Calculated properties

crystal & space group & system & theory & result \\
\hline
Pt3TeSe5 & P31m & - & rev-vdW-DF2 & lattice constant a 6.643 Å; cell parameter along the c axis 5.039 Å \\
ordered Sn0.5Si0.5HfO4 & Immm, No. 71 & - & DFT-PBEsol & lattice constant a 6.158 Å; lattice constant b 6.590 Å; cell parameter along the c axis 6.592 Å \\
magnesium cadmium zinc sulfide MgCd4ZnS6 & P3m1, No. 156 & - & DFT (r2SCAN) & lattice constant a 4.074 Å; cell parameter along the c axis 20.05 Å \\
ordered Rb0.5Na0.5H & P4/mmm, No. 123 & Cs_Rb defect, substituted fraction x = 1/8 & DFT (r2SCAN) & lattice constant a 3.955 Å; cell parameter along the c axis 5.614 Å; average distance from the dopant site to its 6 nearest neighbors 2.888 Å; atomic volume change ΔΩ/Ω0 2.330 % \\